{"formula": "BeHgTe2", "sg": "#122", "xc": "derived from AMSET without the carriers' screening of phonons (r2SCAN's bands fitted to HSE06's, with spin-orbit coupling), and from the phonons' Boltzmann equation (r2SCAN+rVV10)", "figure of merit zT at room temperature and optimal hole doping, with κl from first principles": 0.113}
{"formula": "GeSc2Te4", "sg": "#12", "xc": "derived from AMSET without the carriers' screening of phonons (r2SCAN's bands fitted to HSE06's, with spin-orbit coupling), and from the phonons' Boltzmann equation (r2SCAN+rVV10)", "figure of merit zT at room temperature and optimal hole doping, with κl from first principles": 0.1228}
{"formula": "AgCuZnSiSe4", "sg": "I-4", "xc": "derived from AMSET without the carriers' screening of phonons (r2SCAN's bands fitted to HSE06's, with spin-orbit coupling), and from the phonons' Boltzmann equation (r2SCAN)", "figure of merit zT at room temperature and optimal hole doping, with κl from first principles": 0.131}
{"formula": "Cd2HgS3", "sg": "#36", "case": "temperature: 300, bands: hse06, carriers: holes, doping: 19", "xc": "derived from AMSET without the carriers' screening of phonons (r2SCAN's bands fitted to HSE06's, with spin-orbit coupling), and from the phonons' Boltzmann equation (r2SCAN+rVV10)", "figure of merit zT at room temperature and optimal hole doping, with κl from first principles": 0.1124}
{"formula": "wurtzstannite copper cadmium germanium sulfide", "xc": "derived from AMSET without the carriers' screening of phonons (r2SCAN's bands fitted to HSE06's, with spin-orbit coupling), and from the phonons' Boltzmann equation (r2SCAN)", "figure of merit zT at room temperature and optimal hole doping, with κl from first principles": 0.053}